Crystal & Symmetry & System & Functional & Remark & Result \\
\hline
SrNiPdGaSi & Pma2 & 2 + 2 superlattice & HSE06 hybrid DFT & - & density of states within about 0.4 eV of the Fermi level 0.452 states/eV per atom \\
ordered InBr0.5Cl0.5 & P4/mmm, #123 & SL with (m, n) = (1, 1) & HSE06 hybrid DFT & - & bulk modulus 17 GPa \\
Ta2Nb2C3 & R3m, #160 & SL with (m, n) = (4, 4) & r2SCAN+SOC & doubtful: it includes the strain energy of another functional's geometry & energy of formation -0.73 eV per atom \\
ordered NaSrZn0.5Hg0.5Bi & P-4m2, #115 & SL with (m, n) = (2, 2) & HSE06 hybrid DFT & - & mean electron mass 0.18 electron masses \\